Sr16PoTe15O64 [P2] was studied in r²SCAN, where its formation energy equals -1.96 eV per atom.

Lu12Zr11PO41N [Cm] was studied in HSE06, where its computed band gap equals 4.96 eV.

The (111) surface of Y3Sb5O12 [I-43m] was studied in r²SCAN, where its surface energy equals 0.83 J/m².

Within HSE06, B14C12N13 [P-3] is found to have a computed least direct gap of 1.08 eV.